Simulation summary

Compound, Space group, Case, Theory, Result
monoclinic BiSb5Se2Te7, "Cm, monoclinic", -, rev-vdW-DF2, volume 32.0 Å^3/atom
(110) L10 AuCu surface, -, d_slab = 8.0 Å, MACE-MPA-0 (machine-learned potential), surface energy 1.00 J/m2